compound & symmetry & case & functional & remark & result \\
\hline
TaNbC2 & C2/m & - & revPBE+SOC & - & near-Fermi-level density of states (DOS, window half-width ≈ 0.4 eV) 0.343 states/eV per atom \\
MoNbMn2O8 & Pm & - & GGA-PBEsol & doubtful & near-Fermi-level density of states (DOS, window half-width ≈ 0.4 eV) 0.327 states/eV per atom; maximum local spin moment 3.083 μ_B \\
TaSiC2 & P3m1 & -2.4% biaxial strain in the (0001) plane & GGA-PBEsol & - & near-Fermi-level density of states (DOS, window half-width ≈ 0.4 eV) 0.308 states/eV per atom; E_strained − E_unstrained 20.20 meV atom⁻¹; half-trace of the in-plane stress tensor (compression negative) -11.29 GPa \\
Zn13Mg & Fm-3c & same cell size and shape as NaZn13 & BLYP & - & near-Fermi-level density of states (DOS, window half-width ≈ 0.4 eV) 0.158 states/eV per atom \\
ordered SnSe1.5Te0.5 & P-3m1 & same cell size and shape as Pt2Se3Te & DFT-LDA & doubtful & near-Fermi-level density of states (DOS, window half-width ≈ 0.4 eV) 0.330 states/eV per atom \\
MoW2S6O3 & Cmmm & - & GGA-PBEsol & - & near-Fermi-level density of states (DOS, window half-width ≈ 0.4 eV) 0.306 states/eV per atom \\
ordered Hf0.5Ti0.5RuO4 & P2/m & +1.2% [100] uniaxial strain & GGA-PBE & doubtful: the average over energy may be far from the value at the Fermi level itself, and can even change the other way & near-Fermi-level density of states (DOS, window half-width ≈ 0.4 eV) 0.663 states/eV per atom \\
Al8Cu4Y & I4/mmm & - & optB88-vdW & - & near-Fermi-level density of states (DOS, window half-width ≈ 0.4 eV) 0.271 states/eV per atom \\
Tl2Ba2CuO6 & I4/mmm & +3% biaxial strain in the (100) plane & DFT-LDA & - & near-Fermi-level density of states (DOS, window half-width ≈ 0.4 eV) 0.161 states/eV per atom; E_strained − E_unstrained 14.09 meV atom⁻¹; half-trace of the in-plane stress tensor (compression negative) 4.806 GPa \\
MoCrN2 & P3m1 & - & GGA-PBE & - & near-Fermi-level density of states (DOS, window half-width ≈ 0.4 eV) 0.532 states/eV per atom \\
ordered Cd1.5Mg0.5CuO3 & P31m & - & WC & - & near-Fermi-level density of states (DOS, window half-width ≈ 0.4 eV) 0.505 states/eV per atom; electron spin polarization in an energy window around EF -58.92 %; maximum local spin moment 0.578 μ_B \\
V4HfS5Se5 & P3m1 & at 2 GPa & optB86b-vdW & - & near-Fermi-level density of states (DOS, window half-width ≈ 0.4 eV) 0.625 states/eV per atom; electron spin polarization in an energy window around EF 14.09 %; maximum local spin moment 0.746 μ_B \\
Sn2MoNbS8 & Pmm2 & - & optB88-vdW & - & near-Fermi-level density of states (DOS, window half-width ≈ 0.4 eV) 0.425 states/eV per atom \\
NbV2TiO8 & Cmm2 & - & GGA-PBE & - & near-Fermi-level density of states (DOS, window half-width ≈ 0.4 eV) 0.376 states/eV per atom; electron spin polarization in an energy window around EF 93.66 %; maximum local spin moment 1.407 μ_B \\
PdNiCoIrSi8 & R3m & - & r2SCAN+rVV10 & - & near-Fermi-level density of states (DOS, window half-width ≈ 0.4 eV) 0.190 states/eV per atom \\
Hf8C5 & R-3m & -1% biaxial strain in the (0001) plane & rev-vdW-DF2 & - & near-Fermi-level density of states (DOS, window half-width ≈ 0.4 eV) 0.393 states/eV per atom \\